Simulation summary

r2SCAN run on KMg6AlGe3O13(OH)F (P1) finished: K0 = 56 GPa
r2SCAN run on Mn4Ni7Sn6 (Im-3m) finished: K0 = 116 GPa
r2SCAN run on Gd2BeB2O7 (P-42_1m) finished: K0 = 191 GPa
r2SCAN+U run on Rb2Ba2Ni3O9 (P-6m2) finished: K0 = 37 GPa
r2SCAN+rVV10 run on Cd2TeSe (P3m1) finished: K0 = 47 GPa
r2SCAN run on HfNbSi (I4/mmm) finished: K0 = 161 GPa
r2SCAN run on Li3TaO4 (I-43m) finished: K0 = 107 GPa
r2SCAN run on Zn2P2O7 (C2/c) finished: K0 = 81 GPa
r2SCAN run on Ba2Ni2GaP (Cmc21) finished: K0 = 57 GPa
r2SCAN run on Zr3NiO (Cmcm) finished: K0 = 162 GPa
r2SCAN+rVV10 run on GeS (Pmc21) finished: K0 = 34 GPa; vs lab value: GeS (alpha-SnS type, Pnma): bulk modulus 40.7 GPa
r2SCAN run on Ca2HfZr2C3O2 (I4/mmm) finished: K0 = 170 GPa
r2SCAN run on Ca3Sn2O7 (Pnma) finished: K0 = 146 GPa
r2SCAN run on V5ReSi2 (P-4b2) finished: K0 = 220 GPa
r2SCAN run on Sc3SbS3 (I4_132) finished: K0 = 65 GPa
PBEsol run on SrCu2Si2 (I4/mmm) finished: K0 = 95 GPa